Simulation summary

r2SCAN+rVV10 run on polar orthorhombic (Pca21) Hf0.5Zr0.5O2 with Mg on 3.12% of the cation sites and W on 3.12% of the cation sites, stress-free, one quasi-random Hf15Zr15MgWO64 cell, uniform polarization reversal with oxygen crossing the cation planes, through Pbcm (remark: not checked against measurements) finished: barrier height for polarization switching = 146.5 meV per formula unit, ΔE between final and initial polarization states, E_final − E_initial, with dopants kept on their original sites = -0.1 meV per formula unit, Ps = ΔP/2 along the c axis = 68.5 μC cm⁻²
r2SCAN meta-GGA run on polar orthorhombic (Pca21) Hf0.5Zr0.5O2 with Ba on 3.12% of the cation sites and compensating vacancies on 1.56% of the O sites, ε = -1% (biaxial), (111) film, Zr16Hf15BaO63 SQS supercell, uniform P reversal, spacer and polar layers trading places (remark: not checked against measurements) finished: barrier height for polarization switching = 59.6 meV per formula unit, ΔE between final and initial polarization states, E_final − E_initial, with dopants kept on their original sites = 31.6 meV per formula unit, Ps = ΔP/2 along the c axis = 48.5 μC cm⁻²